PBE gives tetragonal Os4BaB4 in P42/n, #86 a net magnetic moment μ of 0.00 μ_B/atom.